Computed values

Crystal  Space group  Case  Functional  Remark  Result
KZnCoH6  P312  on the lattice of RbZnCoH6  HSEsol  -  theoretical smallest direct gap 3.890 eV
VCoGe  Pnma, #62  +2% biaxial strain in (100), no Poisson relaxation  r2SCAN meta-GGA  doubtful  energy relative to the unstrained cell 14.52 meV/atom
C₃₄H₂₈N₄  C2/m, #12  1.5 GPa  PBEsol+D3(BJ)  -  theoretical smallest direct gap 0.926 eV
PtNi₃S₆  R32, #155  -  PBEsol+DMFT  -  largest lasting moment of a d shell in the paramagnet 0.298 μB; largest instantaneous moment of a d shell 1.133 μB; mass enhancement of the quasiparticles 1.349
HfSnTeS₃  -  two-dimensional crystal  rev-vdW-DF2  doubtful  work function 5.88 eV
K₂LiSb  Cmcm, #63  -  optB86b-vdW  -  theoretical smallest direct gap 1.036 eV
CuGa₂PS₂  I4̄m2, #119  +4.5% [001] uniaxial strain, lateral dimensions fixed  AM05  -  hole mass (harmonic mean over directions) 0.257 m_e; energy relative to the unstrained cell 13.38 meV/atom; uniaxial stress, positive in tension 4.945 GPa
CaMnPH  P63mc  on the lattice of CaCdPH  HSE06 hybrid DFT  -  largest spin moment on one atom 4.412 μB
double perovskite Ba₂ZnMoO₆  -  -  DFT (PBEsol)  -  elastic constant C44 82.38 GPa
MnFe₈Pt₃Pd₄  P4mm, #99  -  HSE06 hybrid DFT  -  volume 14.2 Å³ per atom
ZrFeS₂  Pmma, #51  -  SevenNet-l3i5 (machine-learned potential)  not the ground state  lowest optical phonon at the zone centre (negative if imaginary) -125.5 cm⁻¹
Mg₂ScTiIr₂Zn₂  P4̄m2, #115  -  r2SCAN+SOC  -  formation energy -0.53 eV per atom